Formula, Space group, Case, Method, Remark, Result
monoclinic HfO2, "P2_1/c, #14", "Nb(Hf)-S(O) pair, charge -1, spin 1, on the O site with 3 Hf at a mean 2.08 Å, about C1 symmetry, nucleus: O with 3 Hf at 2.12 to 2.23 Å and 1 Nb at 2.17 Å, 2.17 Å from the atom with the most spin", DFT-HSE06, "the sign means little, as η is near 1", quadrupolar coupling constant χ of oxygen-17 -0.52 MHz; electric field gradient asymmetry parameter 0.91
c-In2O3, -, "Al(In)-Zr(In) pair, charge +1, on the In site with 6 O at 2.18 Å and the In site with 6 O at 2.13 to 2.23 Å, atom: O with 1 Al at 2.03 Å, 1 Zr at 2.08 Å and 2 In at 2.30 to 2.32 Å, 2.0 Å from the defect", r²SCAN ΔSCF, such values missed their lab check, "O 1s core-level shift relative to the perfect crystal 0.39 eV; O 1s BE shift due to initial-state effects, relative to the perfect lattice 0.25 eV; final-state term of the O 1s CLS (referenced to the defect-free bulk) 0.14 eV"
"4H-SiC(000-1), with one H on each top C atom, after replacing 12.2 H per nm² by Cl", -, 0.98 nm² cell, r²SCAN+rVV10, "a rebuilt layer, which a real surface needn't reach; on the hexagonally stacked one of this polytype's two terraces", mean Bader charge per added chlorine atom bonded to 1 Si -0.77 e; mean length of the Cl-Si bonds formed by added Cl with Si coordination number 1 2.019 Å
Si3N4, "P31c, #159", "α-Si3N4-type structure, in tension along [0001], other stresses relaxed", DFT-r2SCAN, -, transverse strain ε_⊥ orthogonal to [1-100] and the load under an applied tensile strain of 1% -0.2 %; transverse strain ε_⊥ orthogonal to [1-100] and the load under an applied tensile strain of 2.5% -0.5 %; transverse strain ε_⊥ orthogonal to [1-100] and the load under an applied tensile strain of 5% -1.1 %; transverse strain ε_⊥ orthogonal to [1-100] and the load under an applied tensile strain of 7.5% -1.6 %; transverse strain ε_⊥ orthogonal to [1-100] and the load under an applied tensile strain of 10% -2.2 %; transverse strain ε_⊥ orthogonal to [1-100] and the load under an applied tensile strain of 12.5% -2.7 %